[PET-MAD-S 1.6 (machine-learned potential)] ZrPd6Au2 (space group C2/m), neutral Pd vacancy (next to 4 Au, 5 Pd and 3 Zr), 36-atom cell, from the pure elements: energy of formation = 1.52 eV
[PET-OMat-S (machine-learned potential)] Sr2Pd4Zn3Al (space group P-4m2, #115), point defect v(Pd)^× (site 1 of 3), 30-atom cell, chemical potentials of the pure elements: energy of formation = 1.31 eV
[WC] ordered Ba2Si0.5Ge0.5 (space group R-3m, #166), point defect v(Ba)^× (next to 3 Ge and 1 Si), 24-atom cell, chemical potentials of the pure elements (remark: doubtful: it includes the strain energy of another functional's geometry): energy of formation = 1.91 eV
[PET-OMat-S (machine-learned potential)] Sr2GeTe4 (space group Ama2, #40), point defect v(Ge)^×, 28-atom cell, chemical potentials of the pure elements: energy of formation = 1.55 eV
[r2SCAN+D3(BJ)-ATM] Li4Ca3Si2N6 (space group C2/m), neutral Li vacancy, 30-atom cell, from the pure elements (remark: doubtful: it includes the strain energy of another functional's geometry): energy of formation = 2.69 eV
[r2SCAN meta-GGA] SnSi4C (space group Imm2, #44), point defect v(Sn)^×, 30-atom cell, chemical potentials of the pure elements: energy of formation = 0.84 eV
[PET-OMAD-S (machine-learned potential)] La2Te5 (space group Cmcm), neutral Te vacancy (site 2 of 5), 28-atom cell, La-rich (remark: doubtful: it includes the strain energy of another functional's geometry): energy of formation = 0.35 eV
[r2SCAN meta-GGA] silica (space group Im-3m, #229), point defect v(O)^× (site 1 of 2), 24-atom supercell, Si-rich conditions: energy of formation = 1.87 eV
[r2SCAN+SOC] CaHf4S8 (space group R-3m, #166), point defect v(S)^× (3-fold site), 26-atom cell, chemical potentials of the pure elements (remark: doubtful: it includes the strain energy of another functional's geometry): energy of formation = 4.49 eV
[DFT-LDA] Hf3GeO8 (space group P2/m), neutral Ge-on-Hf antisite (site 2 of 2), 24-atom cell, from the pure elements (remark: doubtful: it includes the strain energy of another functional's geometry): energy of formation = 7.11 eV
[r2SCAN meta-GGA] V12Ga3Sn (space group Pmmm, #47), point defect Va(V)^× (site 4 of 5), 32-atom cell, chemical potentials of the pure elements: energy of formation = 1.94 eV
[r2SCAN meta-GGA] K4ThO4 (space group C2/m, #12), point defect Th(K)^× (4-fold site), 27-atom cell, chemical potentials of the pure elements (remark: doubtful): energy of formation = -2.97 eV
[GGA-PBEsol] MgLaNi2Ga2 (space group P-3m1, #164), point defect Mg(Ni)^×, 24-atom cell, chemical potentials of the pure elements: energy of formation = 1.05 eV
[MS1] WPt6In (space group P4/mmm, #123), point defect v(W)^×, 32-atom cell, chemical potentials of the pure elements (remark: doubtful: it includes the strain energy of another functional's geometry): energy of formation = 0.35 eV
[MS-PBEl] Th3Pt4 (space group R-3, #148), point defect v(Pt)^× (site 2 of 3), 28-atom supercell, Th-rich conditions (remark: doubtful: it includes the strain energy of another functional's geometry): energy of formation = -0.27 eV
[GGA-PBEsol] Fr2AsCl5 (space group I4mm, #107), point defect v(Cl)^× (site 2 of 2), 32-atom cell, chemical potentials of the pure elements: energy of formation = 2.63 eV